monoclinic Ca2Ir2Sn [C2/c, no. 15] by r2SCAN -> B_0 88 GPa
orthorhombic Ta7V3O20 [Cmmm, no. 65] by r2SCAN -> E_f -2.95 eV/atom
trigonal AlSCl [P-3m1, no. 164] by optB86b-vdW -> volume 23.4 Å³/atom
orthorhombic Ba10CuB5N12 [Imma, no. 74], v(Ba)^0 defect by r2SCAN+rVV10 (remark: unsure) -> total magnetic moment change ΔM upon vacancy formation 0.00 Bohr magnetons
tetragonal Ga2GeTe [I-42d, no. 122], (112) facet by r2SCAN+rVV10 (remark: may be polar) -> surface energy per unit area 0.87 J/m²
BiTe3 [Cmcm], (010) surface by r2SCAN+D4 -> work function Φ 5.05 eV
monoclinic Eu6Cl3F11 [Pm, no. 6] by r2SCAN -> G-modulus 25 GPa, Young's modulus E 66 GPa
orthorhombic SrLaSiO3N [Pnma, no. 62], (011) facet by r2SCAN -> surface energy per unit area 1.21 J/m²